First-principles data

## ScRu$_3$Pd$_3$P$_4$ (P-6, No. 174)
r2SCAN results
atomic volume: 14.3 A^3/atom